Calculated properties

crystal	system	functional	remark	result
the gas-phase dissociative ionization e⁻ + GaEtCl2 → GaCl2⁺ + C2H5 + 2 e⁻	-	CCSD(T)//ωB97X-D3(BJ)	not checked against measurements	thermochemical threshold energy at 0 K 11.23 eV
amorphous In-Ga-Zn-O (In:Ga:Zn = 1:2:1)	Zn atom (neighbours O at 1.96, 1.96, 1.99 and 2.07 Å; nearest metal Ga at 3.00 Å; 4.67 Å from the defect) at an O vacancy (charge +1; the missing O was bonded to 1 In and 2 Ga; nearest metals Ga at 1.8 Å, Ga at 2.3 Å, In at 3.3 Å, In at 3.3 Å and Ga at 3.5 Å)	r2SCAN meta-GGA	a learned potential made the glass; this form is never the stable one in HSE06	net s spin on the atom (in its PAW sphere) 0.005 electrons; net p spin on the atom (in its PAW sphere) 0.003 electrons; net d spin on the atom (in its PAW sphere) 0.001 electrons
O2 adsorbed on the ScSi (010) face terminated by scandium and silicon (c axis shortest, b axis longest)	-	rev-vdW-DF2	the program warned about an electronic state	shortest bond from adsorbate O to surface Sc 1.94 Å; O-O bond length within the adsorbate 1.44 Å
gaseous tBuBr	name: tert-butyl bromide	binary-encounter-Bethe (BEB) theory on Hartree-Fock orbitals with an ωB97M-V threshold	not checked against measurements	total electron-impact ionization cross section at 70 eV 14.7 Å²; total electron-impact ionization cross section at 100 eV 14.2 Å²; total electron-impact ionization cross section at 200 eV 11.0 Å²; total electron-impact ionization cross section at 500 eV 6.34 Å²; total electron-impact ionization cross section at 1000 eV 3.82 Å²
bare NiAl(110)	surface Ni atom (bonded to 6 Al and 4 Ni, and to S of the adsorbate; level with the adsorbate-free surface's top heavy atom) beside intact adsorbed EtSH, coverage 1.08 per nm²	RPBE ΔSCF on r2SCAN+rVV10 geometries	its lab check passed, but had no case like this	core-level Ni 2p3/2 binding energy (from the Fermi level, calibrated to one measured line) 852.81 eV; core-level Ni 2p3/2 binding-energy shift (relative to the substrate's own line) -0.06 eV
monoclinic hafnium oxide	In_Hf, charge 0, spin 1/2, about C1 symmetry, nucleus: Hf with 7 O at 2.05 to 2.25 Å, 2.11 Å from the atom with the most spin	DD-PBE0 on HSE06 geometries	a lower, rearranged state exists	net spin on the atom (in its Voronoi cell) -0.007 electrons
Si in place of C close to the boundary between the SiO2 film and the 4H-SiC(1-100) substrate	distance to interface 1 = 0.2 Å, in a-SiO2, nearest neighbors 1 × O, 3 × Si	r2SCAN meta-GGA	one site in one model; the same calculation in HSE06 missed its lab check	transition level above valence band of 4H-SiC (+1/0) 0.24 eV
the reaction SiO* → O* + Si* on Ni/Si-terminated NiSi(111)	-	RPBE//rev-vdW-DF2	not checked against measurements	reaction energy (each species adsorbed separately) -0.09 eV